Computed values

1. K2Ge2O3 (#199), start: HSE06: G₀W₀@HSE06 least direct gap by G0W0 from HSE06 3.71 eV, excess of the least direct gap over the band gap by G0W0 from HSE06 0.05 eV